According to r2SCAN, Si on C's site near the interface of nitrided SiO2 on the polar faces of 4H-SiC (0.4 Å into the 4H-SiC from interface 2, the C face, (000-1), of 4H-SiC against nitrided SiO2, at a site bonded to 1 O + 3 Si) (remark: one site in one model; one charge is only metastable; includes a wider rearrangement of the stack; not converged with the cell's size; the same calculation in HSE06 missed its lab check) has a +2/+1 trap level above the valence band edge of 4H-SiC of -0.71 eV.